## the reaction CH3C(C)CHC(C)CH3* → CH3C(C)CH* + CH3CC* on Ru(0001) precovered with 2.0 CN per nm², 1.02 nm² cell
r²SCAN+rVV10//rev-vdW-DF2 results
remark: not checked against measurements
reaction energy with each species adsorbed separately: 0.49 eV